Calculated properties

At the r2SCAN level, interstitial C at the asymmetric 53° grain boundary (12 -10 -2 3)/(-4 -6 10 13) in hcp Ru (site ranked 3 of 123 from the most stable by a learned potential, 0.77 solute atoms per nm²) shows a d_min(C-Ru) of 2.06 Å, a Bader charge of the C solute of -0.83 e and a V_Voronoi(C solute) of 10.4 Å³.